HSE12s+SOC gives Zn₂Ca₂Sr₃Ba₅ [I4mm] (I4mm ordering, 53% unlike pairs) a density of states within about 0.4 eV of the Fermi energy of 1.120 states/eV per atom.
r2SCAN gives IrSi [P21/c] a minimum first-shell coordination distance d_min of Ir of 2.395 Å and a maximum first-shell Ir–neighbour separation r_max of 2.689 Å.
HSE06 predicts that Cu₄RhTa [F4̄3m] has a density of states within about 0.2 eV of the Fermi energy of 0.107 states/eV per atom.
PET-OMat-S (machine-learned potential) predicts that VZr₆Sb₂ [P6̄2m] has a volume of 22.0 Å³ per atom.
AM05 gives Co₃Hf₂Ge [P6₃/mmc] (remark: doubtful: it includes the strain energy of another functional's geometry) a formation energy of -0.59 eV atom⁻¹.
HSE06 predicts that AlCuF₆ [R3̄] has a net spin moment of 0.25 μ_B/atom.
HSE06 gives La₂Ba₂O₅ [P2₁/c] (ε_biax = +1.5% in the (001) plane, all other strains zero) a computed direct gap E_g,dir of 5.247 eV.
TM predicts that InTlLaAsSe₄ [P2/m] has a formation energy of -0.72 eV atom⁻¹.